- tetragonal CuAl₂S₄ [I4̄2m, no. 121]: r2SCAN site moments (Cu) 0.34 μB, site moments (S) 0.11 μB
- tetragonal V₄NiPt₅ [P4/mmm, no. 123]: r2SCAN site moments (Ni) 0.67 μB
- La8CoPd2 [C2/m]: r2SCAN site moments (Co) 0.18 μB
- orthorhombic Fe₃Cu [Cmmm, no. 65]: r2SCAN site moments (Cu) 0.08 μB